First-principles data

ωB97X-D3(BJ) predicts that the gas-phase oxidative addition Ru(chd)(CO)2 + H2S → RuH(chd)(SH)(CO)2 (chd: 1,3-cyclohexadiene) (remark: a species has a lower, rearranged form; the path may end in a higher isomer of the product) has a ΔS_rxn at 298 K and 1 bar of -157.4 J/(mol K) and a vibrational zero-point term in Δ_rH of 9.1 kJ mol⁻¹.
ωB97X-D3(BJ) predicts that the gas-phase protolysis Pt(CH3)3Cp + CH3C(O)OH → Pt(CH3C(O)O)(CH3)2Cp + CH4 has a ΔS_rxn at 298 K and 1 bar of -43.9 J/(mol K) and a vibrational zero-point term in Δ_rH of -4.4 kJ mol⁻¹.
ωB97X-D3(BJ) predicts that the gas-phase ligand exchange PtF6 + SiH(CH3)3 → PtHF5 + SiF(CH3)3 (remark: a species has a lower, rearranged form) has a ΔS_rxn at 298 K and 1 bar of 41.3 J/(mol K) and a vibrational zero-point term in Δ_rH of -2.3 kJ mol⁻¹.
ωB97X-D3(BJ) predicts that the gas-phase reaction MoO2(acac)2 + C6H5OH → MoO2(OC6H5)(acac) + Hacac (second reactant: a molecular model of a phenolic hydroxyl; surface modeled: an oxidised carbon mask, or a resist; Hacac: acetylacetone (enol), acac: acetylacetonate) has a ΔS_rxn at 298 K and 1 bar of 16.2 J/(mol K) and a vibrational zero-point term in Δ_rH of 0.2 kJ mol⁻¹.
ωB97X-D3(BJ) gives the gas-phase protolysis PtH(CH3)2Cp + H2 → PtH2(CH3)Cp + CH4 a ΔS_rxn at 298 K and 1 bar of 14.1 J/(mol K) and a vibrational zero-point term in Δ_rH of 15.6 kJ mol⁻¹.